DFT results

We ran GFN1-xTB (tight binding) on SiGe [Pmma] (+1.5% biaxial strain in the (010) plane) and found that its strain-induced change in total energy is 4.550 meV/atom and its half-trace of the in-plane stress tensor (compression negative) is 2.088 GPa.

When B20 RuGe [P213] (-0.5% uniaxial strain along [110]) is calculated with r2SCAN, the strain-induced change in total energy is 0.271 meV/atom and the uniaxial stress (tension positive) is -1.208 GPa.

When rhombohedral ordered In0.25Ga0.75P0.75As0.25 [R3m, #160] ((0001) biaxial strain, ε = -0.5%) is calculated with GFN1-xTB (tight binding), the strain-induced change in total energy is 0.487 meV/atom and the half-trace of the in-plane stress tensor (compression negative) is -0.680 GPa.

When orthorhombic ordered Sn0.5Ge0.5O2 [Cmmm, #65] (under biaxial strain of +3% in the (001) plane, other dimensions fixed) is calculated with r2SCAN, the strain-induced change in total energy is 24.61 meV/atom and the half-trace of the in-plane stress tensor (compression negative) is 11.75 GPa.

When rhombohedral MgIn2SnO6 [R3, #146] (+1% axial strain in the [1-100] direction) is calculated with PBEsol, the strain-induced change in total energy is 0.733 meV/atom and the uniaxial stress (tension positive) is 1.957 GPa.

We ran r2SCAN on monoclinic HfO2 [P21/c] (+1.5% shear strain between [100] and [010]) and found that its strain-induced change in total energy is 1.150 meV/atom and its τ is 2.128 GPa.

When MgCN2 [R-3m] (+2% biaxial strain in the (0001) plane, other dimensions held) is calculated with LDA, the strain-induced change in total energy is 5.202 meV/atom and the half-trace of the in-plane stress tensor (compression negative) is 3.751 GPa.

We ran PBEsol on zinc-blende BeS [F-43m] (+1.5% biaxial strain in the (110) plane) and found that its strain-induced change in total energy is 3.940 meV/atom and its half-trace of the in-plane stress tensor (compression negative) is 3.189 GPa.

We ran r2SCAN on PtS [P42/mmc] (-1.6% biaxial strain in the (110) plane) and found that its strain-induced change in total energy is 4.561 meV/atom and its half-trace of the in-plane stress tensor (compression negative) is -2.433 GPa.

We ran PBEsol on rhombohedral Na2PbSnCl6 [R3, #146] (-1% axial strain in the [0001] direction) and found that its strain-induced change in total energy is 0.112 meV/atom and its uniaxial stress (tension positive) is -0.127 GPa.

We ran PET-MAD-S 1.6+D3(BJ) (machine-learned potential) on orthorhombic InVO4 ((100) biaxial strain, ε = +1.5%) and found that its strain-induced change in total energy is 2.249 meV/atom and its half-trace of the in-plane stress tensor (compression negative) is 1.776 GPa.

When tetragonal ordered CuIn0.5Al0.5Se2 [I-4, #82] ((001) biaxial strain, ε = +0.75%) is calculated with r2SCAN, the strain-induced change in total energy is 0.585 meV/atom and the half-trace of the in-plane stress tensor (compression negative) is 0.534 GPa.